Simulation summary

At the SevenNet-0 (machine-learned potential) level, MnPb3Se2Te2 (space group Pm) (remark: not the ground state) shows a minimum optical phonon frequency ω_min at the Γ point (imaginary modes negative) of 20.67 cm-1. At the DFT (LDA) level, GeSi₂O₆ (space group C222) (at 9 GPa) shows a calculated band gap of 5.46 eV. At the DFT-PBEsol level, beta-Mg₂P₂O₇ (space group C2/m) (-0.8% biaxial strain in the (001) plane) shows a distance from P to its farthest first-shell neighbor of 1.576 Å and a relative change in the (001) interplanar spacing of 0.690 %. At the DFT-PBE level, the magnesium zinc oxide Mg₂ZnO₃ (space group I4/mmm) shows a calculated band gap of 2.45 eV. According to PBE+D3(BJ), InGaS2 (space group P-6m2) has a compression modulus of 32 GPa. According to HSE06@PBE, hexagonal La₂O₃ has a calculated band gap of 5.71 eV. As measured, it has a band gap of 5.4 eV. At the MACE-MPA-0 (machine-learned potential) level, AsTaSe₄ (space group Cmmm) shows an enthalpy of formation of -0.29 eV per atom. At the DFT-PBEsol level, Cd3ZnTe2Se2 (space group Amm2) (-3.6% uniaxial strain along [001]) shows a directionally averaged hole effective mass (harmonic mean) of 0.154 m₀, a strain energy per atom of 3.286 meV per atom and a stress along the uniaxial loading direction (positive for tension) of -0.894 GPa. At the DFT-PBEsol level, a two-dimensional crystal of Ge₂SSe shows a unit-cell parameter a of 3.848 Å, a unit-cell edge length b of 4.039 Å, an average nearest-neighbor distance ⟨dNN⟩ of 2.443 Å, a thickness d from the bottommost to the topmost atom of 2.493 Å, a minimum first-shell distance around Ge of 2.371 Å and a distance from Ge to its farthest first-shell neighbor of 2.640 Å. At the PBE+U level, the rubidium europium beryllium fluoride Rb₂EuBe₂F₈ (space group R3̄m) shows a unit-cell parameter a of 5.599 Å and a c-axis length of 21.72 Å. According to DFT-PBE, the calcium mercury tin selenide CaHgSnSe₃ (space group P6̄) (remark: without LO-TO splitting) has a highest-frequency Γ mode without LO–TO splitting of 239 cm-1. At the GFN1-xTB (tight binding) level, Ge₃Si₅ (space group Amm2) (+4.5% biaxial strain in the (001) plane, other dimensions held) (remark: without LO-TO splitting) shows a highest-frequency Γ mode without LO–TO splitting of 347 cm-1.